First-principles data

a-InGaZnO4, Zn atom (bonded to 4 O; 3.11 Å from the defect) at an O vacancy holding one H (charge +1; as H on metal; the missing O was bonded to 1 In and 2 Ga; nearest metals Ga at 1.9 Å, Ga at 2.1 Å, In at 2.3 Å, Zn at 2.8 Å and Zn at 3.1 Å)
functional: HSE06 on r2SCAN geometries
remark: such values missed their lab check; a learned potential made the glass; includes a lasting rearrangement of the glass
quadrupole coupling C_Q of ⁶⁷Zn: -27.0 MHz